PBEsol gives the (10-10) surface of BaTaS3 (space group P63/mmc) (12.0 Å film) (remark: doubtful) a mean density of states in a window of roughly ±0.2 eV centred on E_F of 0.264 states/eV per atom.